Calculated properties

BiSbSe3, two-dimensional (2D) nanosheet, in-plane εxx = εyy = +2.4% / SevenNet-0 (machine-learned potential) / E_strained − E_unstrained 6.157 meV/atom / mean in-plane 2D stress (positive = tensile) 1.319 N/m
α-Ta / MS2 / N(E) within ~0.2 eV of EF 1.332 states/eV per atom / avg. Fermi velocity vF 5.985 10⁵ m/s
Na2HCl in R-3m, -1% biaxial strain in the (10-10) plane / PBEsol+D3(BJ) / E_strained − E_unstrained 0.566 meV/atom / direction-averaged in-plane stress σip (positive for tension) -0.514 GPa
YSc4GaN6 in #8, in the YSc4InN6 lattice / AM05 / electron band mass 0.30 m₀